Calculated properties

Within r²SCAN+rVV10 on rev-vdW-DF2 geometries, an ordered monolayer of the silanetriol C12H28O3Si (O-H* + R-Si(OH)3 → O-Si(OH)2R* + H2O, R = dodecyl) on hydroxylated monoclinic HfO2 (-111) carrying terminal OH at 2.3 nm⁻² and bridging OH at 2.3 nm⁻² (2.29 molecules per nm², 1 per cell) (remark: this kind of calculation missed its lab check; such changes were mostly too negative; the silanes aren't cross-linked; protons moved, so the layer isn't quite the equation's product; includes a rearrangement of the surface) is found to have a change in work function on coating (the step in the vacuum level, with no band bending) of -1.32 eV.
Within DFT-r2SCAN, interstitial C next to a vacancy of Sc in Al2Sc [Fd-3m] (remark: not checked against measurements; a host atom left its site as it relaxed; only metastable, as the same atoms are lower as a pair) is found to have a formation energy relative to that of C's most stable site (extreme Al-rich limit, where a native defect costs no energy) of 0.96 eV, a formation energy relative to that of C's most stable site (extreme Sc-rich limit, where a native defect costs no energy) of 3.09 eV and a formation energy relative to that of C's most stable site (chemical potentials midway between their two extremes) of 2.02 eV.
Within r²SCAN on HSE06 geometries, the F–W complex (F_i–W_In) in monoclinic GaInO4Zn [P2/m] (Ga and Zn ordered in rows, charge +1, spin 1/2, on the In site with 6 O at a mean 2.19 Å, about Cs symmetry, nucleus: Ga with 5 O at 1.86 to 2.09 Å, 3.64 Å from the atom with the most spin) (remark: sensitive to the k-mesh; the isotropic part lacks core polarization; in a test radical the isotropic part was over 25% off the all-electron value) is found to have an isotropic ⁶⁹Ga hyperfine coupling a of 17.9 MHz and an axial ⁶⁹Ga hyperfine coupling b (A∥ = a + 2b) of 0.57 MHz.
Ca:Hf0.5Zr0.5O2 in the antipolar Pbca phase, 6.25 cation% Ca, with compensating V_O on 3.12% of O sites (clamped to the polar phase's (001) plane at -2% biaxial strain, in its own lowest orientation, one quasi-random Hf15Zr15Ca2O62 cell) was studied in r²SCAN+rVV10 (remark: not checked against measurements), where its shortest edge of the pseudocubic cell equals 4.944 Å, its middle edge of the pseudocubic cell equals 5.152 Å and its longest edge of the pseudocubic cell equals 5.269 Å.
Within r²SCAN+rVV10, fluorinated anatase TiO2(001), with 4.7 terminal F per nm², after replacing 3.1 O per nm² by 2 F each (1.28 nm² cell) (remark: a rebuilt layer, which a real surface needn't reach) is found to have a number of broken back bonds in the cell of 1.
Within PBEsol on rescaled r²SCAN geometries, mode I cleavage on (0001) in hexagonal CSi [P6_3mc] (wurtzite structure, cut between atomic planes 1.90 Å apart, with Si outermost on one side and C on the other) (remark: not checked against measurements) is found to have a peak traction (in rigid separation, estimated at r2SCAN's peak opening) of 55.8 GPa.
Within DFT-r2SCAN, an Ni atom dissolved interstitially in amorphous Zr2Al2O7 (charge 0, mean over cells) (remark: a learned potential made the glass; charge or spin leaves the guest in some cells; an electronic state is unsure) is found to have a Bader charge of Ni (at the transition state of migration) of 0.52 e, a net spin moment (at the transition state of migration) of 0.0 μB, a distance from Ni to its nearest atom (at the transition state of migration) of 1.93 Å and a strain energy of the glass (at the transition state of migration) of 1.78 eV.
The band of the bend of OH bonded to Si (mixed with the Si-O stretch of OH bonded to Si; motion of the slab's own bonds; 3 modes per cell) at the reacting site after the step O-H* + HfI4 → O-HfI3* + HI on α-cristobalite SiO2(101) slab bearing 4.9 single silanols (≡Si-OH) per square nanometer of surface (1.6 nm² cell) was studied in rev-vdW-DF2 (remark: such values missed their lab check in r2SCAN+rVV10; the product may have lower forms; less sure, as it couples to atoms that were held), where its harmonic wavenumber (intensity-weighted mean) equals 856 cm-1.
A Zn atom (bonded to 4 O; to 5 O without the defect; 2.75 Å from the defect) at interstitial H (charge -1; as H on metal; nearest metals Zn at 1.6 Å, Zn at 1.7 Å, Zn at 2.8 Å, Zn at 2.8 Å and Ga at 3.0 Å) in non-crystalline In–Ga–Zn oxide with [In]:[Ga]:[Zn] = 2:1:3 was studied in HSE06 on r²SCAN geometries (remark: such values missed their lab check; a learned potential made the glass; usually not the lowest form at this charge), where its quadrupole coupling C_Q of ⁶⁷Zn equals -19.9 MHz.
Substitutional Cu on the La site in hexagonal La2O3 [P-3m1] (net spin 1 μB at charge -1 and 0 μB at charge -2) was studied in DFT-r2SCAN (remark: it has rearranged away from the named sites; such values missed their lab check), where its relaxation energy (charge -1, from the geometry of charge -2) equals 1.44 eV and its relaxation energy (charge -2, from the geometry of charge -1) equals 1.83 eV.
Within DD-PBE0 on HSE06 geometries, substitutional Os on the Ge site in rutile GeO2 (charge +1, spin 3/2, about D2h symmetry, nucleus: Ge with 6 O at 1.85 to 1.90 Å, 3.47 Å from the atom with the most spin, mean of 4 alike) (remark: the ground state is unsure) is found to have a quadrupole coupling eQVzz/h of ⁷³Ge of 15.6 MHz and a net spin on the atom (in its Voronoi cell) of 0.003 electrons.
Within r²SCAN on HSE06 geometries, the N–Ca complex (N_O–Ca_Ga) in β-Ga2O3 [C2/m] (charge +3, spin 1/2, on the O site with 3 Ga at a mean 1.91 Å and the Ga site with 6 O at a mean 2.00 Å, about C1 symmetry, nucleus: N with 2 O at 1.33 to 1.36 Å and 1 Ga at 2.24 Å, part of the defect and with the most spin) (remark: in a test radical the isotropic part was over 25% off the all-electron value) is found to have an isotropic ¹⁴N hyperfine coupling a of 58.5 MHz and an axial ¹⁴N hyperfine coupling b (A∥ = a + 2b) of 38.7 MHz.
Within PBEsol on HSE06 geometries, the Ca–Ca complex (Ca_Ga–Ca_Ga) in wurtzite GaN (charge -1, spin 1/2, about Cs symmetry, nucleus: N with 2 Ga at 1.91 Å and 2 Ca at 2.24 to 2.29 Å, with the most spin) is found to have an isotropic ¹⁴N hyperfine coupling a of 12.9 MHz, an axial ¹⁴N hyperfine coupling b (A∥ = a + 2b) of 24.7 MHz, a quadrupole coupling eQVzz/h of ¹⁴N of 2.80 MHz and a net spin on the atom (in its Voronoi cell) of 0.547 electrons.
Within transition-state theory on rev-vdW-DF2//r²SCAN+rVV10, the reaction SiH2CH3* + H* → SiH2* + CH4(g) (elimination from an adsorbed fragment; the group's CH3 leaves with the other site's H) at neighbouring atoms of two dimers in one row (Ge-SiH2CH3 and Ge-H) on H/Ge(001)-(2×1), H-covered everywhere but the reaction site (2.56 nm² cell) (remark: not checked against measurements; a lower path may exist; a spin crossing wasn't calculated; a state with two lone dangling bonds may have a lower, spin-polarized form) is found to have a log10 of the rate constant of crossing the barrier in s⁻¹ (300 °C) of -6.8, a log10 of the rate constant of crossing the barrier in s⁻¹ (400 °C) of -4.0 and a log10 of the rate constant of crossing the barrier in s⁻¹ (500 °C) of -1.8.
Within LAK on r²SCAN geometries, a Zn atom (bonded to 5 O at 1.95 to 2.46 Å) in amorphous indium zinc oxide with an atomic In:Zn ratio of 1:2 (defect-free, quenched sample 3) (remark: such values missed their lab check; a learned potential made the glass) is found to have a quadrupole coupling C_Q of ⁶⁷Zn of 29.8 MHz.
Within r²SCAN + Landauer transport, Ag at the Σ17 (530)[001] symmetric tilt grain boundary in bcc Mo (substituting for Mo, 1.15 solute atoms per nm²) (remark: this method missed its lab check on pure metals' clean boundaries; may not be converged) is found to have a specific resistance added to the clean boundary's of -0.003 fΩ m², a specific resistance of 0.858 fΩ m², a mean electron reflection probability of 50.7 % and a Landauer conductance per area of 0.5906 ×10¹⁵ S/m².
the sublimation CdBr2(s) → CdBr2(g) (layered structure, space group P63mc, 2 formula units per primitive cell) was studied in r²SCAN+rVV10//rev-vdW-DF2 (remark: the same calculation in rev-vdW-DF2 missed its lab check on differences between like compounds), where its static sublimation energy (no vibrations) equals 180.2 kJ/mol and its sublimation enthalpy at 298 K equals 176.7 kJ/mol.
Within r²SCAN+rVV10, a parallel bilayer of GaSe-type AlSe on GaSe in AbbA BccB stacking (sites lettered from the bottom, anions in capitals, strained to a common lattice) (remark: not checked against measurements) is found to have an interlayer spacing between the facing atomic planes of 3.343 Å, an electrostatic potential step (vacuum above minus below) of 25.8 mV, an interlayer shear mode of rigid layers of 13.6 cm-1, an interlayer breathing mode of rigid layers of 26.4 cm-1 and an electron transfer from the lower layer to the upper of -0.41 ×10¹² cm⁻².
An O atom (bonded to 1 Ga and 3 Zn; 2.96 Å from the defect) at interstitial H (charge +1; as a hydroxyl; nearest metals Ga at 2.5 Å, Zn at 2.6 Å, In at 3.0 Å, Zn at 3.0 Å and Zn at 3.1 Å) in amorphous In-Ga-Zn oxide (In:Ga:Zn = 1:3:6) was studied in HSE06 on r²SCAN geometries (remark: such values missed their lab check; a learned potential made the glass), where its quadrupole coupling C_Q of ¹⁷O equals 1.30 MHz.
An O atom (bonded to 3 Zn; 3.59 Å from the defect) at interstitial H (charge -1; as a hydroxyl; nearest metals Zn at 2.5 Å, Zn at 2.5 Å, Zn at 3.3 Å, Zn at 3.4 Å and Zn at 3.6 Å) in amorphous gallium zinc oxide with an atomic Ga:Zn ratio of 1:5 was studied in DFT-r2SCAN (remark: such values missed their lab check; a learned potential made the glass; it may ionize in a larger cell; metals trap two of the electrons, and in HSE06 such forms are almost never as stable as charge +1), where its quadrupole coupling C_Q of ¹⁷O equals 4.71 MHz and its field-gradient asymmetry η equals 0.27.
Within RPBE, Ar diffusion along the coincidence-site-lattice interface between Ru(0001) and Ti-terminated TiN(111) (matched at 16:13 surface cells, rotated by 13.9°, TiN strained by 0.3% and 0.3%) (remark: the same calculation in r2SCAN missed its lab check; an idealized interface) is found to have a migration barrier of the pair of substitutional Ar and a vacancy on Ru sites (along [2-1-10]) of 3.04 eV and a migration barrier of the pair of substitutional Ar and a vacancy on Ru sites (along [01-10]) of 3.04 eV.
Within DFT-r2SCAN, the recoil ejection of Br from the surface of Br-modified Cu(110) (5.6 Br nm⁻² added to the bare surface) (kick along the outward normal to the Br atom, which has 2 Br-Cu bonds to the surface and is outermost, 0.72 nm² cell at 0 K) (remark: this method missed its lab check on differences between elements' cohesive energies) is found to have a frozen-atom removal energy (to take neutral Br far away with every atom frozen) of 3.37 eV.
Within a mean-field microkinetic model on r²SCAN+rVV10//rev-vdW-DF2 (worse than guessing on published processes), thermal ALD of ZrAl3 on Al-terminated D023-ZrAl3(110) from Zr(N(CH3)2)4, then AlI3, then H2 (doses: 10 Pa for 2 s then 100 Pa for 10 s then 100 Pa for 10 s, with 5 s purges) (remark: this model missed its lab check; growth from the precursor alone may be false; the model has no sink for the precursor's carbon, so any that stays limits growth; saturation is unsure, as dense layers rebuild the surface; unlimited, CVD-like growth from an endless supply of gas, with solid AlN favoured; the precursor alone deposits more if its residues can form a compound; not yet steady) is found to have a net Al growth per cycle (400 °C) of 0.70 atoms/nm² and a net Zr growth per cycle (400 °C) of 0.25 atoms/nm².
Within ωB97M-V/SMD//B3LYP-D4, the oxidation of the Ge–Si bond in the SiGe cluster model GeH2(OH)-SiH3 by H2SO5 in aqueous solution (3 further explicit waters, etchant at 1 mol/L, its parts already together, an alternative to the lowest path found, one-step oxidation) (remark: this method missed its lab check; ωB97M-V's barriers for Ge and SiGe are far above those from measured etch rates) is found to have a Gibbs energy barrier at 25 °C (largest rise from the reactants or any minimum reached first) of 85.0 kJ/mol.